Formula	Symmetry	Theory	Remark	Energy of mixing from MgSe and BeSe in the F-43m structure [meV/atom]
MgBeSe2	P-4m2	LAK	doubtful: the cell and its end members may not have kept one structure	77.80